- lanthanum zirconium oxide (La4Zr3O12) (R-3): DFT-HSE06 theoretical widest gap near the Fermi level 5.550 eV, theoretical gap between filled and empty levels 5.550 eV